First-principles data

Task: estimate the HSE06+D3 result for a two-dimensional structure of monoclinic MgSnAt4 [C2/m, No. 12] (1 layer).
Answer: conduction band minimum below the vacuum level 3.29 eV